Computed values

LAK on r²SCAN geometries run on In-Ga-Zn oxide (amorphous, 5:1:6 metal atomic ratio), In atom (bonded to 5 O; 3.72 Å from the defect) at an O vacancy holding one H (charge -1; as H on metal; the missing O was bonded to 2 In and 1 Ga; nearest metals Ga at 1.6 Å, In at 1.7 Å, In at 2.4 Å, Zn at 3.3 Å and Zn at 3.7 Å) (remark: such values missed their lab check, which had only other elements; a learned potential made the glass; it may ionize in a larger cell; metals trap two of the electrons, and in HSE06 such forms are almost never as stable as charge +1; the sign means little, as η is near 1) finished: ¹¹⁵In quadrupole coupling C_Q (eQV_zz/h) = 400 MHz